Computed values

compound & space group & case & method & substitution energy [eV] \\
\hline
Se1 Si2 Te1 Zr2 & P4mm, #99 & point defect Ge_{Si}, 1 in every 8 substituted & PET-OMAD-S (machine-learned potential) & 0.11 \\
Al3 Pd2 Pt1 Zr3 & P31m, #157 & point defect Cu_{Pd}, 1 in every 6 substituted & hybrid DFT (HSE06) & 1.55 \\